When barium- and niobium-codoped ZrO2, space group Pbcn (No. 60), cation-site fractions 6.25% Ba and 12.5% Nb (stress-free, Zr26Nb4Ba2O64 SQS supercell, one configuration) is calculated with r²SCAN+rVV10 (remark: not checked against measurements), the E − E_Pca2_1 is 18.9 meV per formula unit. When antipolar orthorhombic (Pbca) ZrO2 with Se on 3.12% of the anion sites (fully relaxed Zr32O62Se2 supercell) is calculated with HSE06 on r²SCAN+rVV10 geometries (remark: not checked against measurements), the E − E_Pca2_1 is -15.0 meV per formula unit. We ran DFT (LDA) on tetragonal (P42/nmc) Hf0.5Zr0.5O2 with Tm on 12.5% of the cation sites and compensating vacancies on 3.12% of the O sites (stress-free, one quasi-random Hf14Zr14Tm4O62 cell) (remark: the same calculation in r2SCAN+rVV10 missed its lab check) and found that its E − E_Pca2_1 is -31.1 meV per formula unit. When Ga-doped Pbcn Hf0.75Zr0.25O2 (6.25 cat.% Ga) with compensating O vacancies on 1.56% of O sites (stress-free, Hf23Zr7Ga2O63 SQS supercell, one configuration) is calculated with DFT (r2SCAN) (remark: not checked against measurements), the E − E_Pca2_1 is 30.9 meV per formula unit. We ran DFT (r2SCAN) on tetragonal (P42/nmc) Hf0.5Zr0.5O2 with Ge on 3.12% of the cation sites and Ce on 3.12% of the cation sites (stress-free, one quasi-random Hf15Zr15GeCeO64 cell) (remark: the same calculation in r2SCAN+rVV10 missed its lab check) and found that its E − E_Pca2_1 is 17.0 meV per formula unit. We ran DFT (PBEsol) on tetragonal (P42/nmc) HfO2 with Si on 6.25% of the cation sites and Ce on 6.25% of the cation sites (stress-free, one quasi-random Hf28Si2Ce2O64 cell) (remark: the same calculation in r2SCAN+rVV10 missed its lab check; the tetragonal cell is distorted, and is tetragonal only on average) and found that its E − E_Pca2_1 is -48.9 meV per formula unit. We ran DFT (PBEsol) on Al,Gd-codoped m-HfO2 (P21/c), 6.25% Al and 6.25% Gd per cation site, compensating V_O on 3.12% of O sites (stress-free, Hf28Al2Gd2O62 SQS supercell, one configuration) (remark: not checked against measurements; the polar phase is strongly distorted) and found that its E − E_Pca2_1 is -41.0 meV per formula unit. We ran DFT (r2SCAN) on HfO2 (monoclinic, P21/c) with an overall La cation-site occupancy of 6.25%, a compensating O-site vacancy fraction of 1.56% and dopants filling in sequence consecutive cation planes parallel to the polar phase's ac plane (fully relaxed Hf30La2O63 supercell) (remark: not checked against measurements) and found that its E − E_Pca2_1 is -37.3 meV per formula unit. When antipolar orthorhombic Pbca HfO2 with a lithium cation fraction of 6.25% and a compensating oxygen-vacancy concentration of 4.69% of O sites (stress-free, Hf30Li2O61 SQS supercell, one configuration) is calculated with DFT (PBEsol) (remark: not checked against measurements), the E − E_Pca2_1 is -7.7 meV per formula unit. We ran r²SCAN+rVV10 on Y+Mo co-substituted ZrO2 with the tetragonal P42/nmc structure (cation-site fractions: 6.25% Y, 3.12% Mo) (stress-free, Zr29Y2MoO64 SQS supercell, one configuration) (remark: this method missed its lab check) and found that its E − E_Pca2_1 is -0.4 meV per formula unit. We ran HSE06 on r²SCAN+rVV10 geometries on antipolar orthorhombic Pbca HfO2 with a terbium cation fraction of 6.25% and a compensating oxygen-vacancy concentration of 1.56% of O sites (stress-free, Hf30Tb2O63 SQS supercell, one configuration) (remark: not checked against measurements) and found that its E − E_Pca2_1 is -10.0 meV per formula unit. When scandium and vanadium co-doped ZrO2, monoclinic P21/c polymorph, 6.25% and 6.25% of cation sites respectively (stress-free, Zr28Sc2V2O64 SQS supercell, one configuration) is calculated with DFT (r2SCAN) (remark: not checked against measurements), the E − E_Pca2_1 is -40.7 meV per formula unit. When antipolar orthorhombic Pbca HfO2 with a sodium cation fraction of 6.25% and a compensating oxygen-vacancy concentration of 4.69% of O sites (stress-free, Hf30Na2O61 SQS supercell, one configuration) is calculated with r²SCAN+rVV10 (remark: not checked against measurements), the E − E_Pca2_1 is -15.3 meV per formula unit. We ran DFT (LDA) on ZrO2 + 3.12 at.% Ba + 6.25 at.% Nb (cation basis), orthorhombic Pbca, antipolar (stress-free, Zr29Nb2BaO64 SQS supercell, one configuration) (remark: not checked against measurements) and found that its E − E_Pca2_1 is -15.3 meV per formula unit. We ran DFT (PBEsol) on strontium and molybdenum co-doped HfO2, monoclinic P21/c polymorph, 6.25% and 6.25% of cation sites respectively (stress-free, Hf28Sr2Mo2O64 SQS supercell, one configuration) (remark: not checked against measurements) and found that its E − E_Pca2_1 is -38.4 meV per formula unit. We ran DFT (LDA) on Si-substituted Hf0.25Zr0.75O2 (monoclinic, P21/c) with a Si cation fraction of 3.12% (stress-free, Zr24Hf7SiO64 SQS supercell, one configuration) (remark: not checked against measurements) and found that its E − E_Pca2_1 is -35.1 meV per formula unit. When Ti-substituted Hf0.75Zr0.25O2 (monoclinic, P21/c) with a Ti cation fraction of 6.25% (stress-free, Hf23Zr7Ti2O64 SQS supercell, one configuration) is calculated with DFT (r2SCAN) (remark: not checked against measurements), the E − E_Pca2_1 is -62.6 meV per formula unit. We ran DFT (LDA) on barium and tantalum co-doped ZrO2, monoclinic P21/c polymorph, 3.12% and 6.25% of cation sites respectively (stress-free, Zr29Ta2BaO64 SQS supercell, one configuration) (remark: not checked against measurements) and found that its E − E_Pca2_1 is -32.3 meV per formula unit. When antipolar orthorhombic (Pbca) ZrO2 with N on 1.56% of the anion sites and H on 1.56% of the anion sites (fully relaxed Zr32O62NH supercell) is calculated with DFT (PBEsol) (remark: not checked against measurements), the E − E_Pca2_1 is -10.2 meV per formula unit. When non-polar orthorhombic (Pbcn) HfO2 with S on 3.12% of the anion sites (fully relaxed Hf32O62S2 supercell) is calculated with HSE06 on r²SCAN+rVV10 geometries (remark: not checked against measurements), the E − E_Pca2_1 is -37.6 meV per formula unit. When silicon- and titanium-codoped HfO2, space group Pbcn (No. 60), cation-site fractions 6.25% Si and 6.25% Ti (stress-free, Hf28Si2Ti2O64 SQS supercell, one configuration) is calculated with DFT (r2SCAN) (remark: not checked against measurements; the polar phase is strongly distorted), the E − E_Pca2_1 is -7.4 meV per formula unit. When yttrium- and vanadium-codoped HfO2, space group Pbcn (No. 60), cation-site fractions 9.38% Y and 9.38% V (stress-free, Hf26Y3V3O64 SQS supercell, one configuration) is calculated with DFT (r2SCAN) (remark: not checked against measurements), the E − E_Pca2_1 is 4.9 meV per formula unit. We ran HSE06 on r²SCAN+rVV10 geometries on silicon- and cerium-codoped Hf0.5Zr0.5O2, space group Pbcn (No. 60), cation-site fractions 3.12% Si and 3.12% Ce (stress-free, Hf15Zr15SiCeO64 SQS supercell, one configuration) (remark: not checked against measurements) and found that its E − E_Pca2_1 is 15.6 meV per formula unit. When lanthanum-doped antipolar orthorhombic Pbca HfO2 with 12.5% of cation sites taken by La, 3.12% of O sites vacant for charge compensation and dopants filling consecutive adjacent cation planes normal to the polar-phase c axis (fully relaxed Hf28La4O62 supercell) is calculated with HSE06 on r²SCAN+rVV10 geometries (remark: not checked against measurements; the polar phase is strongly distorted), the E − E_Pca2_1 is -13.9 meV per formula unit. We ran r²SCAN+rVV10 on lanthanum-doped tetragonal HfO2 (P42/nmc), 6.25% of cation sites, with O vacancies on 1.56% (compensating) plus 1.56% (uncompensated) of O sites (stress-free, Hf30La2O62 SQS supercell, one configuration) (remark: this method missed its lab check; the tetragonal cell is distorted, and is tetragonal only on average) and found that its E − E_Pca2_1 is 33.1 meV per formula unit. We ran DFT (PBEsol) on P21/c ZrO2 co-doped with 3.12% Y on the cation sublattice and 1.56% Cl on the anion sublattice (stress-free, Zr31YO63Cl SQS supercell, one configuration) (remark: not checked against measurements) and found that its E − E_Pca2_1 is -54.6 meV per formula unit. When Hf0.75Zr0.25O2 in the tetragonal P42/nmc structure with La replacing 12.5% of the cations, charge-balanced by vacancies on 3.12% of the O sites (stress-free, Hf21Zr7La4O62 SQS supercell, one configuration) is calculated with DFT (LDA) (remark: the same calculation in r2SCAN+rVV10 missed its lab check; the tetragonal cell is distorted, and is tetragonal only on average; nearer to cubic than to tetragonal), the E − E_Pca2_1 is -34.0 meV per formula unit. When HfO2 + 3.12 at.% Ca + 6.25 at.% Nb (cation basis), orthorhombic Pbca, antipolar (stress-free, Hf29Nb2CaO64 SQS supercell, one configuration) is calculated with DFT (PBEsol) (remark: not checked against measurements), the E − E_Pca2_1 is -16.7 meV per formula unit. When Sc+V co-substituted Hf0.5Zr0.5O2 with the tetragonal P42/nmc structure (cation-site fractions: 9.38% Sc, 9.38% V) (stress-free, Hf13Zr13Sc3V3O64 SQS supercell, one configuration) is calculated with DFT (r2SCAN) (remark: the same calculation in r2SCAN+rVV10 missed its lab check), the E − E_Pca2_1 is -17.0 meV per formula unit. When Hf0.5Zr0.5O2 + 12.5 at.% La + 6.25 at.% Mo (cation basis), orthorhombic Pbca, antipolar (stress-free, Hf13Zr13La4Mo2O64 SQS supercell, one configuration) is calculated with DFT (PBEsol) (remark: not checked against measurements), the E − E_Pca2_1 is 6.2 meV per formula unit. We ran DFT (r2SCAN) on HfO2 in the tetragonal P42/nmc structure with Ag replacing 6.25% of the cations, charge-balanced by vacancies on 4.69% of the O sites (stress-free, Hf30Ag2O61 SQS supercell, one configuration) (remark: the same calculation in r2SCAN+rVV10 missed its lab check; the tetragonal cell is distorted, and is tetragonal only on average) and found that its E − E_Pca2_1 is -15.3 meV per formula unit. When antipolar orthorhombic HfO2 (Pbca) with 1.56% C substitution on the anion sublattice and 1.56% compensating vacancies on the O sublattice (fully relaxed Hf32CO62 supercell) is calculated with r²SCAN+rVV10 (remark: not checked against measurements), the E − E_Pca2_1 is -15.2 meV per formula unit.